First-principles data

Q: What does HSE06 give for LuYO3 (space group P6_3/mmc)?
A: The calculated band gap is 4.81 eV.

Q: What does HSE06 give for HfZr2O3 (space group P-62c)?
A: The calculated band gap is 0.00 eV.

Task: estimate the HSE06 result for YNi2Si2 (space group Pbcm).
Answer: calculated band gap 0.00 eV

Task: estimate the HSE06 result for BaZnO2 (barium zinc oxide) (space group P3_121).
Answer: calculated band gap 3.94 eV